DFT results

formula & space group & method & remark & energy of mixing from ScGa2AlN4 and ScB2AlN4 in the P3m1 structure [meV/atom] \\
\hline
trigonal Sc$_3$Ga$_2$B$_4$Al$_3$N$_{12}$ & P3 & optB86b-vdW & doubtful: it includes the strain energy of another functional's geometry & -18.26 \\